Calculated properties

With Stillinger-Weber (force field), we obtain for Cd5HgS2Se4 (P1) a S-wave velocity of the polycrystalline material of 2.314 km s⁻¹ and a Debye temperature derived from elastic moduli of 256.1 K.